Calculated properties

With r²SCAN+rVV10, we obtain for an unsupported 8-cation-layer (110) slab cleaved from ferroelectric o-HfO2 (Pca21) (c as the polar axis, biaxial strain of -3%, no adsorbates) (remark: not checked against measurements) a normal stress along the film's 4.89 Å in-plane cell edge for bulk material under identical strain (compression negative) of -13.86 GPa, a σ22 for bulk material strained to match the film (axis 2 in-plane and perpendicular to the 4.89 Å cell edge, tension positive) of -16.54 GPa and a magnitude of the in-plane shear stress along the 4.89 Å cell edge in the bulk crystal at the same strain of 0.02 GPa.